Formula  Case  Functional  Remark  Work function Φ of the uncoated substrate [eV]
Ir(111) (clean surface)  ordered monolayer of the phosphonic acid C10H6F17O3P (R-PO(OH)2 → RPO3H* + ½ H2, R = 1H,1H,2H,2H-perfluorodecyl), 1-molecule cell, 2.62 molecules/nm²  r²SCAN+rVV10 on rev-vdW-DF2 geometries  not checked against measurements  5.65
Al(111) (clean surface)  ordered monolayer of the carboxylic acid C13H26O2 (R-COOH → RCOO* + ½ H2, R = dodecyl), 1-molecule cell, 4.84 molecules/nm²  rev-vdW-DF2  not checked against measurements  4.32
unfunctionalized TiN(100)  ordered monolayer of the alcohol C10H5F17O (R-OH → RO* + ½ H2, R = 1H,1H,2H,2H-perfluorodecyl), 2-molecule cell, 3.2 molecules/nm²  optB88-vdW on rev-vdW-DF2 geometries  not checked against measurements; noisy by about 0.05 eV  3.19
Cu(110) (clean surface)  ordered monolayer of the phosphonic acid C12H27O3P (R-PO(OH)2 → RPO3H* + ½ H2, R = dodecyl), 2-molecule cell, 3.19 molecules/nm²  BEEF-vdW on rev-vdW-DF2 geometries  not checked against measurements  4.66
bare β-Mo₂N(001)  ordered monolayer of the amine C4H11N (R-NH2 → RNH2*, R = butyl), 1-molecule cell, 5.54 molecules/nm²  BEEF-vdW on rev-vdW-DF2 geometries  not checked against measurements; r2SCAN+rVV10's magnetism here may be an artefact  4.06
unfunctionalized NiAl(110)  ordered monolayer of the carboxylic acid C11H5F17O2 (R-COOH → RCOO* + ½ H2, R = 1H,1H,2H,2H-perfluorodecyl), 1-molecule cell, 2.89 molecules/nm²  optB88-vdW on rev-vdW-DF2 geometries  not checked against measurements; noisy by about 0.05 eV  4.90
Co(0001) (clean surface)  ordered monolayer of the carboxylic acid C13H23F3O2 (R-COOH → RCOO* + ½ H2, R = 12,12,12-trifluorododecyl), 1-molecule cell, 4.76 molecules/nm²  optB88-vdW on rev-vdW-DF2 geometries  not checked against measurements; noisy by about 0.05 eV  5.24
unfunctionalized RuO₂(110)  ordered monolayer of the phosphonic acid C12H27O3P (R-PO(OH)2 → RPO3H* + H*, R = dodecyl, H* on a surface anion), 1-molecule cell, 2.55 molecules/nm²  BEEF-vdW on rev-vdW-DF2 geometries  not checked against measurements; r2SCAN+rVV10's magnetism here may be an artefact  5.78
bare CoSi2(111), ending in a Si-Co-Si trilayer  ordered monolayer of the amine C12H27N (R-NH2 → RNH2*, R = dodecyl), 2-molecule cell, 4.1 molecules/nm²  BEEF-vdW on rev-vdW-DF2 geometries  not checked against measurements  5.37
bare Nb(110)  ordered monolayer of the carboxylic acid C19H38O2 (R-COOH → RCOO* + ½ H2, R = octadecyl), 4.34 molecules per nm², 1 per cell  optB88-vdW on rev-vdW-DF2 geometries  not checked against measurements; noisy by about 0.05 eV  4.71
bare θ-TaN(0001), Ta termination  ordered monolayer of the thiol C10H5F17S (R-SH → RS* + ½ H2, R = 1H,1H,2H,2H-perfluorodecyl), 1-molecule cell, 2.69 molecules/nm²  r²SCAN+rVV10 on rev-vdW-DF2 geometries  not checked against measurements  5.24